Q: What does GGA-PBEsol give for Lu substituting for La in LaY3Se4 [Pm-3m] (1 in 4)?
A: The density of states within about 0.4 eV of the Fermi level is 0.497 states/eV per atom.

Task: estimate the r²SCAN result for a neutral arsenic-on-indium antisite defect (site 4 of 6) in monoclinic In6Ga2PAs7 [Pm] (32-atom supercell).
Answer: mean outward shift of the defect site's first shell of neighbours -0.015 Å and largest shift of a host atom 0.147 Å

Task: estimate the r2SCAN+D4 result for a two-dimensional crystal of rhombohedral SbBr3 [R-3] (3-layer-thick film).
Answer: theoretical band gap 3.00 eV

Task: estimate the GGA-PBE result for Cl substituting for O (site 3 of 3) in Ta2O5 [Cmmm] (1 in 20).
Answer: substitution energy 3.49 eV

Q: What does LAK give for a neutral silicon-site vacancy (next to 4 Si and 8 Ti) in orthorhombic Ti4Si3Ge [Fmmm] (32-atom supercell, elemental reference states) (remark: doubtful: it includes the strain energy of another functional's geometry)?
A: The defect formation energy is 1.98 eV.

Task: estimate the GGA-PBE result for zinc substituting for lithium in tetragonal gamma-LiAlO2 (12.5% Zn doping).
Answer: lattice constant a 5.281 Å, lattice constant c 6.368 Å, mean distance from the doped site to its 4 nearest neighbours 2.138 Å and change in volume per atom 3.091 %

Q: What does GGA-PBE give for the (1 1 0) zinc-blende SiGe surface (4.0 Å slab, dangling bonds saturated with H)?
A: The ionization potential is 5.02 eV.

Q: What does HSE give for a sheet of NiGaS2Br2 [Pmm2] (1 layer) (remark: doubtful)?
A: The largest spin moment on one atom is 0.642 μB.

Q: What does HSE06@PBE give for a (1 1 0)-oriented surface of cubic AlN (aluminum nitride) [F-43m] (thickness t = 10.8 Å)?
A: The ionization potential is 6.54 eV.
When AlN (P63mc) is measured, the ionisation energy is 9.5 eV (air-exposed epitaxial film, unchanged after sputter and anneal, synchrotron ARUPS).

Q: What does HSEsol give for monoclinic HfTiO4 (hafnium titanium oxide) [P21/m]?
A: The theoretical band gap is 4.81 eV.
In the lab, HfTiO4 (orthorhombic, Pbcn) shows an optical gap of 3.42 eV (film, annealed, indirect allowed transition, XPS Hf:Ti 0.38:0.62, optical absorption).

Task: estimate the r²SCAN result for the (11-20) trigonal Ag-Cu-Al compound AgCuAl3 surface [P3m1] (thickness t = 4.2 Å).
Answer: work function 4.47 eV

Task: estimate the DFT-LDA result for carbon substituting for boron (site 1 of 2) in orthorhombic ZrAlB4 (zirconium aluminum boride) [Pmmm] (1 out of 16).
Answer: density of states within about 0.4 eV of the Fermi level 0.192 states/eV per atom

Q: What does GGA-PBE give for phosphorus substituting for carbon (next to 6 Mo) in trigonal NbMo3C2N2 [P3m1] (1 out of 8)?
A: The substitution energy is 0.32 eV.

Q: What does PBE+D3(BJ) give for a neutral germanium-site vacancy (site 3 of 5) in monoclinic Ge5SiN8 [Pm] (28-atom supercell, elemental reference states) (remark: doubtful: it includes the strain energy of another functional's geometry)?
A: The defect formation energy is 8.98 eV.

Q: What does DFT-LDA give for the (1 1 0) tetragonal Ni-Cu-Al compound NiCuAl2 surface [P4/mmm] (thickness t = 6.2 Å)?
A: The surface energy is 1.60 J/m².

Q: What does GGA-PBEsol give for trigonal TaNbC (tantalum niobium carbide) [P3m1] (remark: doubtful)?
A: The mean Fermi velocity is 3.191 10⁵ m/s.